Simulation summary

crystal, system, method, remark, bond dissociation energy at 0 K [eV]
splitting of a free SbO2Cl molecule into neutral SbO2 and Cl fragments, -, PBE0-D3(BJ)//ωB97X-D3(BJ), not checked against measurements, 2.49
dissociation of gaseous Pt(OH)2 into Pt(OH) and OH, -, PBE0-D3(BJ)//ωB97X-D3(BJ), not checked against measurements; a ground state's spin is unsure, 3.51
dissociation of gaseous AlH2(OH) into AlH2 and OH, -, PBE0-D3(BJ)//ωB97X-D3(BJ), not checked against measurements, 5.29
gas-phase dissociation MnCp2 → MnCp + Cp, -, B2GP-PLYP-D3(BJ)//ωB97X-D3(BJ), not checked against measurements; a ground state's spin is unsure, 2.78
splitting of a free SiCl3(OCH2CF3) molecule into neutral SiCl2(OCH2CF3) and Cl fragments, -, ωB97M-V//ωB97X-D3(BJ), not checked against measurements, 4.85
splitting of a free Zn(GeH3)Cl molecule into neutral Zn(GeH3) and Cl fragments, -, ωB97M-V//ωB97X-D3(BJ), not checked against measurements, 4.55
the gas-phase dissociation SiCl2(OSiMe3) → SiCl2 + OSiMe3, -, r2SCAN-D4//ωB97X-D3(BJ), not checked against measurements, 3.98
gas-phase dissociation PhCF3 → C7H5F2 (SMILES F[C](F)c1ccccc1) + F, parent molecule: trifluoromethylbenzene, PBE0-D3(BJ)//ωB97X-D3(BJ), not checked against measurements, 4.85
splitting of a free GeCl3Br molecule into neutral GeCl2Br and Cl fragments, -, CCSD(T)//ωB97X-D3(BJ), not checked against measurements, 3.78
gas-phase dissociation ReO2Me → Re(O)Me + O, -, PBE0-D3(BJ)//ωB97X-D3(BJ), not checked against measurements, 6.72
dissociation of gaseous Si(CF3)4 into Si(CF3)3 and CF3, -, ωB97M-V//ωB97X-D3(BJ), not checked against measurements, 3.65
splitting of a free ZrOCl2 molecule into neutral ZrCl2 and O fragments, -, PBE0-D3(BJ)//ωB97X-D3(BJ), not checked against measurements, 7.37